Computed values

compound  space group  case  theory  remark  result
hexagonal Ta3AsP2  P-6m2  -  PBEsol  -  formation enthalpy -0.89 eV per atom
rhombohedral Al2ZnBa (11-20)  R-3m  6.5 Å film  HSE06  doubtful: it includes the strain energy of another functional's geometry  surface energy 0.61 J/m^2
rhombohedral Sc3Y5As8  R-3m  Y_Sc^{0}, 32-atom cell, from the pure elements  HSE06  doubtful: it includes the strain energy of another functional's geometry  ΔEf -0.46 eV
monoclinic Ni3W4 (010)  Cm  4.0 Å film  HSE06  doubtful: the cell's symmetry or starting geometry may have kept it from a lower structure  D(E) averaged from about 0.2 eV below to about 0.2 eV above EF 0.623 states/eV per atom
tetragonal Co4LaB4  P42/n  -  LDA  -  D(E) averaged from about 0.4 eV below to about 0.4 eV above EF 0.562 states/eV per atom
Hf2CrN3  Immm  neutral H interstitial, 30-atom cell  PBEsol  -  largest host-atom relaxation distance 0.239 Å
CuRh3Ti2  -  thin (10-10)-oriented layer, about 7 Å thick ({211} on the underlying cubic axes), with Au for the outermost Cu  PBEsol  -  mean nearest-neighbour (NN) spacing 2.503 Å; thickness excluding van der Waals radii 6.362 Å; substituent–host NN distance in the slab 2.676 Å
hexagonal LuKO2  P63/mmc  -  RS-DDH  -  calculated largest energy gap near the Fermi level 6.599 eV; calculated energy separation between the highest filled and lowest empty states 6.599 eV
scheelite WCaO4  -  Mn_Ca, 25% Mn  mTASK  -  net spin magnetization integrated over the cell 5 μB; highest spin magnetic moment among all atomic sites 4.739 μB
rhombohedral Al4Cu2Co  R-3m  -  r2SCAN  -  D(E) averaged from about 0.4 eV below to about 0.4 eV above EF 0.391 states/eV per atom; degree of spin polarisation around EF -25.22 %; highest spin magnetic moment among all atomic sites 1.103 μB
tetragonal Al4AgNi2Co  P4/mmm  V_Ni^{0}, 32-atom cell  r2SCAN  -  D(E) averaged from about 0.4 eV below to about 0.4 eV above EF 0.320 states/eV per atom; degree of spin polarisation around EF -10.40 %; net spin magnetization integrated over the cell 4.863 μB; highest spin magnetic moment among all atomic sites 1.150 μB
TaFePt2  P4/mmm  Mo substituting for Fe, 1 in 8  r2SCAN  doubtful: it includes the strain energy of another functional's geometry  energy of substitution -0.84 eV
Ba2PdCuN  P4/mmm  Cl substituting for N, 1 in 6  r2SCAN+SOC  -  energy of substitution -0.86 eV
trigonal Ga2LaGe2 (11-20)  P-3m1  8.8 Å film  PBEsol  -  D(E) averaged from about 0.2 eV below to about 0.2 eV above EF 0.544 states/eV per atom
TiInAgS3  -  thin (010)-oriented layer, about 8 Å thick (on the ordered crystal's own axes), with Li for the outermost In  PBEsol  -  ionization energy 4.43 eV
monoclinic In2PdSc  C2/m  -  r2SCAN+D3(BJ)  -  D(E) averaged from about 0.2 eV below to about 0.2 eV above EF 0.583 states/eV per atom
orthorhombic InHg2LiS4  Pmn21  -  r2SCAN+D3(BJ)+SOC  doubtful: it includes the strain energy of another functional's geometry  formation enthalpy -0.74 eV per atom
triclinic Ga4Ag4Se3S5  P1  -  HSE06  -  V/N 23.0 Å^3/atom
trigonal ordered Hf0.25Zr0.75Zn2  P3m1  V_Zr^{0} (next to 3 Hf, 12 Zn and 1 Zr), 36-atom cell  optB88-vdW  -  D(E) averaged from about 0.4 eV below to about 0.4 eV above EF 0.866 states/eV per atom
trigonal Sn2TaS4Se2  P-3m1  Al_Sn, 1 in 8  r2SCAN+D3(BJ)  -  energy of substitution -1.07 eV
monoclinic VTi3Si8  C2  Al_Si (site 5 of 6), 1 in 24  BEEF-vdW  -  D(E) averaged from about 0.4 eV below to about 0.4 eV above EF 0.364 states/eV per atom
Zn2HfO4  C2/m  N substituting for O (3-fold site), 1 in 20  PBEsol  -  net spin magnetization integrated over the cell 1 μB; highest spin magnetic moment among all atomic sites 0.555 μB
cubic AlAg7  Fm-3m  Tl_Al, 1 in 4  AM05  doubtful  D(E) averaged from about 0.4 eV below to about 0.4 eV above EF 0.249 states/eV per atom
hexagonal Ni5Mo (10-10)  P-62m  15.1 Å film  LDA  -  calculated energy band gap 0.00 eV